| Formula | Symmetry | Case | Method | Remark | Result |
|---|---|---|---|---|---|
| Al3 As4 In1 | No. 215 | ruthenium incorporated on the indium sublattice (RuIn), an ordered alloy | DD-RSH-CAM | - | d_min(Ru–As), q = +1 2.37 Å; distance of the Ru atom from the lattice site, charge +1 0.02 Å; d_min(Ru–As), q = 0 2.40 Å; distance of the Ru atom from the lattice site, charge 0 0.10 Å; d_min(Ru–As), q = -1 2.45 Å; distance of the Ru atom from the lattice site, charge -1 0.00 Å |
| luzonite Ga₃AlAs₄ | - | ruthenium incorporated on the gallium sublattice (RuGa), an ordered alloy | DFT-r2SCAN | this charge state isn't settled | d_min(Ru–As), q = -1 2.41 Å; distance of the Ru atom from the lattice site, charge -1 0.01 Å |